LAK on r²SCAN geometries run on underdense amorphous InGaZnO4 of density 5.24 g/cm³, O atom (bonded to 1 In, 1 Ga and 1 Zn; 3.59 Å from the defect) at interstitial H (charge -1; as a hydroxyl; nearest metals Ga at 2.5 Å, In at 2.6 Å, Zn at 2.8 Å, In at 3.0 Å and In at 3.1 Å) (remark: such values missed their lab check; a learned potential made the glass; metals trap two of the electrons, and in HSE06 such forms are almost never as stable as charge +1) finished: ¹⁷O quadrupole coupling C_Q (eQV_zz/h) = 4.51 MHz